Computed values

monoclinic Cu1 Ga1 S1 Se1 [Cc]; r2SCAN; hole effective mass (harmonic mean over directions): 0.306 m0
PtPdNi2Si4 [Pm], +2.4% biaxial strain in the (010) plane; PBEsol; cell volume per atom: 13.4 Å³ per atom
tetragonal Hf2 O8 Si1 Sn1 [I$\bar{4}$m2]; PBEsol; polycrystalline shear modulus in the Voigt-Reuss-Hill approximation: 68.58 GPa; VRH-averaged elastic modulus E: 185.7 GPa; c$_{11}$: 329.0 GPa; c$_{12}$: 126.4 GPa; c$_{13}$: 144.2 GPa
monoclinic As1 Ga1 In1 Sb1 [C2/m], at 6 GPa; SCAN; N(E) within ~0.2 eV of E$_{F}$: 0.341 states/eV per atom